DFT results

(010)-oriented CdZn₂Te₃ surface in No. 44, 19.7 Å film; vdW-DF2; valence band maximum below the vacuum level 5.44 eV
(100)-oriented BeAs₂ surface in No. 14, 8.4 Å film; HSE; mean nearest-neighbour (NN) spacing 2.219 angstrom; slab thickness between the outermost nuclei 6.995 angstrom; minimum distance between any two atoms 2.217 angstrom
PtSe₂ (platinum diselenide) in No. 166; r2SCAN+rVV10; theoretical lowest direct bandgap 0.986 eV
AuCu in Pmma, neutral Au vacancy, 32-atom cell, Cu-rich; r²SCAN; E_f 1.05 eV
(112̄0)-oriented SrCaNF surface in No. 160, 9.0 Å film; r2SCAN-L; theoretical lowest direct bandgap 0.840 eV
GaAl2N3 in P31m, C substituting for N (next to 2 Al and 2 Ga), 1 in 18; GGA-PBEsol; M_tot per cell 0.999 Bohr magnetons; maximum atom-resolved spin moment 0.256 Bohr magnetons
In₄AlAs₃Sb₂ in No. 8; PET-MAD-S 1.6 (machine-learned potential); Debye characteristic temperature from elastic data 233.7 K
CuAg₄Au₃Al in No. 8; r²SCAN; calculated density 12.47 g/cm3; mean nearest-neighbour (NN) spacing 2.720 angstrom; lattice constant a 11.68 angstrom; b 4.118 angstrom; cell length c 8.465 angstrom; β (conventional cell) 133.3 °
(010)-oriented NiCu₅Al₄ surface in No. 8, 6.1 Å film; HSE (remark: doubtful: it includes the strain energy of another functional's geometry); surface energy γ 1.42 J m⁻²
chalcopyrite silver gallium telluride, Be dopant on an Ag site, 1 in 8; r²SCAN (remark: doubtful: the k-mesh, or the interpolation on it, may be too coarse); lattice constant a 6.354 angstrom; cell length c 12.03 angstrom
CaIn₂Ir₄Sn₄, (001) film, about 14 Å thick (on the ordered crystal's own axes), with Si for the outermost Sn; HSE; DOS near E_F (about ±0.2 eV) 0.306 states/eV per atom
(001)-oriented Mg₂GeSi₂O₈ surface in No. 12, 22.9 Å film; optB88-vdW; CBM depth below vacuum 4.25 eV
YPdGa₂ in No. 63, neutral Pd vacancy defect, 32-atom cell; WC; DOS near E_F (about ±0.4 eV) 0.457 states/eV per atom
ScHfZn₂, (110) film, about 9 Å thick, with Ag for the outermost Hf; HSE; theoretical bandgap energy 0.00 eV
(001)-oriented Au₃Ag₂In₂ surface in No. 2, 6.6 Å film; r²SCAN; surface energy γ 0.82 J m⁻²
V8Mo4Cr in C2/m, (110) surface, 7.6 Å film; optPBE-vdW; electron work function 4.09 eV